First-principles data

crystal & symmetry & case & measured & method & remark & computed energy band gap [eV] \\
\hline
Ba$_4$SnH$_{10}$ & I4/m & - & - & HSE & - & 1.87 \\
Ru$_4$Co$_2$NiAl$_7$ & C2/m & - & - & HISS & - & 0.00 \\
Co₂RuSi₅Ti & P3m1 & - & - & GGA-PBEsol & - & 0.00 \\
LaGaH$_4$F$_2$ & I4/mmm & - & - & GGA-PBEsol & doubtful & 1.61 \\
PtS$_2$O$_8$ & C2/m & - & - & rev-vdW-DF2 & - & 1.71 \\
Sn$_3$Ge$_2$Si$_7$ & P3m1 & +1% biaxial strain in the (11-20) plane & - & rMS-RPBEl & - & 0.35 \\
Hf$_3$Pt$_2$FeAl$_3$ & P-62m & - & - & GGA-PBEsol & - & 0.00 \\
HgIn4P4Te & R3m & - & - & r²SCAN+D3(BJ) & - & 0.00 \\
Ag$_2$SiSeTe$_2$ & Cmc2$_1$ & +1.6% biaxial strain in the (100) plane & - & GGA-PBEsol & doubtful: the gap is so narrow that the bands may be crossed or inverted & 0.06 \\
Au$_2$ZnSiSe$_2$Te$_2$ & C2 & - & - & HSE & - & 1.41 \\
MnWSe4 & P2/c & - & - & GGA-PBEsol & - & 0.00 \\
SnSb$_2$Te$_4$ & R-3m & -0.75% uniaxial strain along [1-100] & - & rev-vdW-DF2 & doubtful: the gap is so narrow that the bands may be crossed or inverted & 0.07 \\
Sn$_2$Pb$_2$SSe$_3$ & P3m1 & at 3 GPa & - & PBE0 & - & 1.64 \\
tetragonal molybdenum monoboride & - & -3% uniaxial strain along [001] & unstrained MoB (α, I41/amd): band gap 0 eV (metallic, no gap) & HSE & - & 0.00 \\
tetrafluorogermane & Fdd2 & - & - & HSE06+D3(BJ) & - & 7.89 \\
MnFe$_3$PtNi$_3$ & Imm2 & +1% biaxial strain in the (001) plane, other dimensions held & - & vdW-DF2 & - & 0.00 \\